compound	symmetry	system	method	remark	mean change in bond length on relaxing from the ideal cut [%]	largest distance between nuclei across the wire [Å]
RhSi	Pnma	free-standing 0.79 nm diameter [100] nanowire, 20 atoms per repeat, as Rh10Si10	r²SCAN	partly reconstructed from the ideal cut	-0.8	6.5